an optimally tuned hybrid (PBE-based) predicts that LiYO₂ (Pnma, No. 62) has a tuned short-range Fock exchange fraction α of 29.1 % and a WF spread Ω for the orbital used to tune the hybrid of 1.13 Å².
r2SCAN+rVV10 predicts that NaCaScBr6 (Cc) has a ρ of 3.58 g cm⁻³ and a cohesive energy of the solid of 3.83 eV atom⁻¹.
rev-vdW-DF2 gives Pb₇PtI₁₆ (C2/m, No. 12) a formation energy from the elements of -0.5 eV atom⁻¹.
r2SCAN gives CuNbF₆ (P-31c, No. 163) a net magnetic moment μ of 0.0 μ_B/atom.
PBEsol predicts that HfO2: polar orthorhombic HfO2 with 1 O, 1 Y and 2 H added, and 1 Hf removed, in charge state +1, structure 028c2f has an energy difference ΔE with respect to the starting configuration of 0.38 eV.
r2SCAN+rVV10 gives Li₂PbZnO₄ (I-4m2, No. 119) a formation energy from the elements of -1.6 eV atom⁻¹.
LDA predicts that NbN-gated GaN with a 14-monolayer nitride barrier (layer sequence 9×Al, 1×In, 4×Al) and In in channel monolayer 6 at strain ε = −2% (remark: planes in order from the GaN) has a sheet concentration Ns of 16.7 10¹²/cm², a smallest buckling amplitude among the nitride planes of 0.57 Å, a 2DEG depth of 12.1 Å and a subband spacing of 0.767 eV.
PBE predicts that the (100) surface of La2Si (I4/mcm) (remark: perhaps lowered by a distortion) has a surface energy σ of 0.9 J m-2.
r2SCAN+rVV10 predicts that Ba2CuO2I (I4/mmm) has a ρ of 5.89 g cm⁻³ and a cohesive energy of the solid of 4.76 eV atom⁻¹.
r2SCAN+U gives copper dichromate (P-1, No. 2) (remark: the magnetic order is undecided) a net magnetic moment μ of 0.1 μ_B/atom.
r2SCAN predicts that HfGeS (P4/nmm) has a ρ of 9.02 g cm⁻³, a cohesive energy of the solid of 5.58 eV atom⁻¹ and a total density of states (TDOS) at EF of 0.128 per eV per atom. In experiments on it, the density is 9.09 g/cm³ (tetragonal, X-ray density).
r2SCAN gives rhombohedral PrZnPO a volume per atom of 18 A^3/atom.
r2SCAN+rVV10 predicts that NaSn₂O₂F₅ (C2/m, No. 12) has an effective mass of electrons of 0.55 m0.
r2SCAN+rVV10 gives cubic zinc selenide a net magnetic moment μ of 0.0 μ_B/atom.
the study of doping limits (r2SCAN, against HSE06's band edges) predicts that Ba2H3Br (P-3m1) has an n-type doping limit below the CBM of 0.12 eV, a p-type doping limit above the VBM of 1.59 eV and a doping limit (lesser of n-type and p-type) of 0.12 eV.
PBE gives the (001) face of LiNi₂P₂ (I4/mmm, No. 139) (NSP calculation) a surface energy σ of 0.9 J m-2.